Computed values

- wurtzite CdSe, point defect Ga_Cd: r2SCAN+rVV10 with HSE06 band edges + a hydrogenic model with r2SCAN's band mass (remark: spin-orbit coupling matters here, and is left out; this method missed its lab check) charge-state transition level (+/0) referenced to the VBM 1.57 eV, donor ionization energy (+/0) 0.02 eV
- neutral In atom interacting with a neutral La atom in vacuum, lowest electronic state found, relative to the separate atoms: scalar-relativistic MP2 (remark: not checked against measurements) interaction energy ΔE_int at 1.6 Å 29.63 eV, interaction energy ΔE_int at 1.8 Å 13.76 eV, interaction energy ΔE_int at 2 Å 5.810 eV, interaction energy ΔE_int at 2.2 Å 1.872 eV, interaction energy ΔE_int at 2.4 Å 0.040 eV, interaction energy ΔE_int at 2.6 Å -0.899 eV
- solid Al(thf)Cl3, molecular crystal, space group P21, hypothetical packing copied from the Ga analogue: rev-vdW-DF2 (remark: this method missed its lab check on differences between like compounds; probably too high, as the crystal has no thermal expansion or disorder) entropy of sublimation at 298 K and 1 bar 202 J/(mol K)
- Si-terminated HfSi(210) (lattice constants b < c < a) with adsorbed SiN(CH3)2: rev-vdW-DF2 net charge of the adsorbed species by Bader analysis -0.41 e, work function change upon adsorption at one adsorbate per 1.07 nm² -0.39 eV, maximum harmonic vibrational wavenumber of the adsorbate 3020 cm-1
- F_Se defect in a free-standing 1T-SnSe2 monolayer: HSE06 hybrid DFT (remark: depends on the cell's size; a lower bound, as the guest's own compounds aren't counted; not checked against measurements) neutral defect formation energy (Sn-rich, F from F2 gas) -2.77 eV, neutral defect formation energy (Se-rich, F from F2 gas) -2.17 eV
- a 4-layer stack of MoSi2N4 in AbBcBbA BcCaCcB AbBcBbA BcCaCcB stacking, sites lettered from the bottom, anions in capitals: HSE06 on r2SCAN+rVV10 geometries (remark: not checked against measurements) avg. ESP at layer 2 atoms minus avg. ESP at layer 1 atoms (bottom-up numbering) 125.7 mV, avg. ESP at layer 3 atoms minus avg. ESP at layer 2 atoms (bottom-up numbering) -121.8 mV, avg. ESP at layer 4 atoms minus avg. ESP at layer 3 atoms (bottom-up numbering) 119.0 mV
- antipolar orthorhombic (Pbca) ZrO2 with Ge on 6.25% of cation sites and uncompensated O vacancies on 1.56% of O sites, stress-free, one quasi-random Zr30Ge2O63 cell: r2SCAN+rVV10 (remark: not checked against measurements) total energy relative to the ferroelectric orthorhombic phase (Pca21) -4.6 meV per formula unit
- SiClN(C(CH3)(NCH3))(CH3) adsorbed on Si-terminated MnP-type RhSi(011) (axes b < a < c): rev-vdW-DF2 (remark: this method missed its lab check) formation energy relative to CH4(g), NH3(g), SiH4(g), HCl(g) and H2(g) 0.58 eV
- electron-induced dipolar dissociation of gaseous CoF(CO) into F⁻ and Co(CO)⁺: ωB97M-V//ωB97X-D3(BJ) (remark: not checked against measurements; unsure, as CCSD(T) disagrees) thermochemical threshold at 0 K 8.81 eV
- (111)-oriented silicon in which every top surface atom carries one H atom, etch step (*Si)GeHCl2 + H2O(g) → *SiH + GeHCl2(OH)(g) (H2O breaking the last Ge-Si back bond), 1.15 nm² cell: RPBE//r2SCAN+rVV10 (remark: not checked against measurements) adsorption energy ΔE_ads of the unreacted species (more negative = more strongly bound) 0.01 eV, net energy change from isolated reactants to isolated products -0.11 eV, ΔE (separated reactants → adsorbed products) 0.05 eV, desorption energy of the gas-phase product -0.17 eV
- the aqueous cleavage of the Si-O bond of Si(CH3)2(OH)-OSi(OH)3 (a cluster model of a low-k organosilicate) by F⁻, 3 further explicit waters, etchant at 1 mol/L, direct path with no adduct: PBE0-D3(BJ)/SMD//B3LYP-D4 (remark: this method missed its lab check; a lower path may exist) ΔG‡(25 °C, largest rise from reactants or any earlier minimum) 113.2 kJ mol⁻¹, per-bond log10 TST rate (rate in s⁻¹) for 1 M etchant at T = 25 °C -7.0
- AlMeCl2 adsorbed on bare C54-TiSi2(001), coverage 0.64 per nm², reacted: 2 of its Cl on 1 Ti, its Al on 2 Si and 2 Ti, its C on 1 Ti, 1 of its H on 1 Ti, inserted into a surface bond, and in the surface 2 Si-Si and 2 Si-Ti bonds opened and 1 Si-Ti and 1 Si-Si bonds formed: optB88-vdW (remark: not checked against measurements; the thin slab distorts; counts from the monomer, though the vapour can be largely dimers; the surface is metastable, as it has a lower form; other products may be lower) energy of reactive adsorption from the gas phase, negative for exothermic adsorption -2.63 eV
- gas-phase dissociative ionization e⁻ + Fe(allyl)2 → Fe(allyl)⁺ + allyl + 2 e⁻: PBE0-D3(BJ)//ωB97X-D3(BJ) (remark: not checked against measurements; a ground state's spin is unsure) thermochemical threshold at 0 K 9.65 eV
- bare (100) face of TiN, reaction [C4H9S]* + MoCl5 → Cl* + [C4H9S]MoCl4* at a full inhibitor layer of butanethiol (bound by BuSH → C4H9S* + ½ H2; 5.6 per nm²), 1.78 nm² cell, gas at 10 Pa: transition-state theory on r2SCAN+rVV10 (remark: not checked against measurements; from a constrained structure, not a true saddle; in the adsorbed product the ligand only bridges to the surface; other bonds change too; the adsorbed precursor is ionized, so this holds only at about one per cell; the product can fall back, so it assumes a further step that takes 1 s; the reference layer relaxed to a lower form; the top may be a constrained point on the way into the layer; with estimated vibrations) common logarithm of the net per-site reaction rate in s⁻¹ at 250 °C, competition from other reactions ignored -16.3, common logarithm of the net per-site reaction rate in s⁻¹ at 400 °C, competition from other reactions ignored -16.0, common logarithm of the net per-site reaction rate in s⁻¹ at 550 °C, competition from other reactions ignored -15.8
- tetragonal (P42/nmc) HfO2 with Si on 6.25% of the cation sites, clamped to the polar phase's (111) plane at +3% biaxial strain, in its own lowest orientation, one quasi-random Hf30Si2O64 cell: HSE06 on r2SCAN+rVV10 geometries (remark: the same calculation in r2SCAN+rVV10 missed its lab check; the tetragonal cell is distorted, and is tetragonal only on average) total energy minus that of the monoclinic film -20.8 meV per formula unit
- Al8Mo3 (space group C2/m), Al-Mo divacancy, cell with β = 101°: r2SCAN meta-GGA (remark: this method missed its lab check on diffusion in compounds; a lower path may exist; uses lower magnetic states in which it wasn't relaxed; the path runs obliquely to this direction) migration barrier along the a axis 3.78 eV, diffusion activation energy Q along the a axis, defect formation plus migration, stoichiometric composition at 300 °C 6.91 eV, migration energy along a, referenced to the lowest-energy metastable state on the migration path 3.42 eV